Calculated properties

trigonal RbCaInCl6 (rubidium calcium indium chloride) (space group No. 163) by r2SCAN+rVV10 => dNN(In–Cl) 2.53 angstrom, dNN(Ca–Cl) 2.73 angstrom, dNN(Rb–Cl) 3.23 angstrom
triclinic Rb2CdCr2O8·2H2O (space group No. 2) by r2SCAN meta-GGA => dNN(O–H) 0.97 angstrom, dNN(Cr–O) 1.61 angstrom, dNN(Cd–O) 2.25 angstrom, dNN(Rb–O) 2.87 angstrom
monoclinic Cd2AuPuO6 (cadmium gold plutonium oxide) (space group No. 12) by r2SCAN meta-GGA => dNN(Pu–O) 1.89 angstrom, dNN(Au–O) 1.99 angstrom, dNN(Cd–O) 2.18 angstrom
cubic La4PS3 (space group No. 221) by r2SCAN+rVV10 => dNN(La–P) 2.96 angstrom, dNN(La–S) 2.96 angstrom
AgIrVO6 (space group P-31c) by r2SCAN meta-GGA => dNN(V–O) 1.88 angstrom, dNN(Ir–O) 1.93 angstrom, dNN(Ag–O) 2.31 angstrom
orthorhombic intermetallic CaLaInSn (space group No. 47) by r2SCAN meta-GGA => dNN(Ca–In) 3.40 angstrom, dNN(La–Sn) 3.40 angstrom
Sr2Au4In3Al (space group P-4m2) by r2SCAN meta-GGA => dNN(Au–Al) 2.70 angstrom, dNN(Au–In) 2.70 angstrom, dNN(Sr–In) 3.55 angstrom
K3YSb2Te6 (space group C2/m) by r2SCAN+rVV10 => dNN(Sb–Te) 3.09 angstrom, dNN(Y–Te) 3.10 angstrom, dNN(K–Te) 3.48 angstrom